DFT results

GGA-PBEsol run on Zn3Cd2In2S8 (F222, #22), -1.2% (001) biaxial strain finished: E_strain = 1.390 meV/atom, average in-plane stress (tensile positive) = -0.838 GPa
PET-OMAD-S (machine-learned potential) run on CuAuSn (I4/mmm), +1.5% biaxial strain in the (001) plane finished: E_strain = 2.996 meV/atom, average in-plane stress (tensile positive) = 1.710 GPa
r2SCAN+SOC run on monoclinic ZnWO4, under uniaxial strain of -2% in the [010] direction finished: E_strain = 2.138 meV/atom, uniaxial stress σ (positive in tension) = -3.186 GPa
GGA-PBEsol run on PdSeO4 (C2/c, #15), under uniaxial strain of +2.4% in the [100] direction finished: E_strain = 0.494 meV/atom, uniaxial stress σ (positive in tension) = 0.450 GPa
PET-MAD-S 1.6 (machine-learned potential) run on InN, under uniaxial strain of -2.4% in the [11-20] direction finished: E_strain = 4.362 meV/atom, uniaxial stress σ (positive in tension) = -3.800 GPa
PET-MAD-S 1.6 (machine-learned potential) run on Ba2N2Br (C2/c, #15), under uniaxial strain of -2.4% in the [100] direction finished: E_strain = 1.835 meV/atom, uniaxial stress σ (positive in tension) = -0.957 GPa
DFT-LDA run on GeSi2 (I-4m2, #119), -3% (001) biaxial strain finished: E_strain = 19.85 meV/atom, average in-plane stress (tensile positive) = -5.333 GPa
PET-OMat-S (machine-learned potential) run on CsLiZnF6 (P312), +3% shear strain between [11-20] and [1-100] finished: E_strain = 0.503 meV/atom, shear component of the stress tensor = 0.297 GPa
r2SCAN+D4 run on pyroxene-type BiGaO3, under uniaxial strain of -1.2% in the [001] direction finished: E_strain = 0.450 meV/atom, uniaxial stress σ (positive in tension) = -0.870 GPa
GGA-PBEsol run on WSe3 (Im-3), -2% biaxial strain in the (001) plane finished: E_strain = 12.27 meV/atom, average in-plane stress (tensile positive) = -4.836 GPa
r2SCAN+rVV10 run on α-Zn2V2O7 (C2/c), -1% uniaxial strain along [001] finished: E_strain = 0.452 meV/atom, uniaxial stress σ (positive in tension) = -1.084 GPa
GGA-PBEsol run on Na2H2ClF3 (Pm, #6), +4.5% (001) biaxial strain finished: E_strain = 6.279 meV/atom, average in-plane stress (tensile positive) = 1.383 GPa
BLYP run on ZrRu2Si (Fm-3m, #225), under uniaxial strain of -3% in the [001] direction finished: E_strain = 13.31 meV/atom, uniaxial stress σ (positive in tension) = -9.130 GPa
rigid-ion Morse (force field) run on ScAlO3 (P21/m, #11), +3% (100) biaxial strain finished: E_strain = 15.77 meV/atom, average in-plane stress (tensile positive) = 7.066 GPa
r2SCAN+D3(BJ) run on In3GaSe2S2 (R3m), +3% uniaxial strain along [11-20], other dimensions held finished: E_strain = 5.858 meV/atom, uniaxial stress σ (positive in tension) = 2.288 GPa
GGA-PBEsol run on NaBO2 (Cmc21, #36), under uniaxial strain of -1.5% in the [010] direction finished: E_strain = 0.476 meV/atom, uniaxial stress σ (positive in tension) = -0.748 GPa
optB88-vdW+U run on LiZnPO4 (I-4, #82), under uniaxial strain of +0.5% in the [100] direction finished: E_strain = 0.015 meV/atom, uniaxial stress σ (positive in tension) = 0.291 GPa
r²SCAN run on Li2CdSiSe4 (I-4, #82), under uniaxial strain of -2.4% in the [100] direction finished: E_strain = 1.286 meV/atom, uniaxial stress σ (positive in tension) = -0.690 GPa
PET-OMat-S (machine-learned potential) run on SnSiGe2 (P3m1, #156), (0001) plane strained biaxially by +3%, remaining dimensions unchanged finished: E_strain = 18.61 meV/atom, average in-plane stress (tensile positive) = 3.534 GPa
Tersoff (force field) run on Ge5Si3 (Pm, #6), (001) plane strained biaxially by +3.6%, remaining dimensions unchanged finished: E_strain = 33.30 meV/atom, average in-plane stress (tensile positive) = 6.338 GPa
r²SCAN run on KRbLaYTe4 (P2/m, #10), (001) plane strained biaxially by +1.6%, remaining dimensions unchanged finished: E_strain = 4.225 meV/atom, average in-plane stress (tensile positive) = 1.058 GPa
r²SCAN run on stannite Cu2CdSiTe4 (I-42m), +3% biaxial strain in the (110) plane, other dimensions held finished: E_strain = 18.28 meV/atom, average in-plane stress (tensile positive) = 3.252 GPa
rev-vdW-DF2 run on Hg3ZnSeTe3 (Pmm2), +2.4% biaxial strain in the (001) plane, other dimensions held finished: E_strain = 9.709 meV/atom, average in-plane stress (tensile positive) = 1.793 GPa
PET-OMAD-S (machine-learned potential) run on Pt2Si (I4/mmm, #139), +1.2% (100) biaxial strain (remark: doubtful) finished: E_strain = 2.687 meV/atom, average in-plane stress (tensile positive) = 2.281 GPa